DFT results

corundum (alumina), O vacancy complexed with Al-site Y (V_{O}–Y_{Al}), charge 0, atom: Y with 9 O at 2.08 to 3.04 Å, part of the defect
functional: PBEsol ΔSCF on r2SCAN geometries
remark: such values missed their lab check, which had only other elements
core-level Y 3d binding-energy shift (relative to Y on Al's site at charge 0): -0.17 eV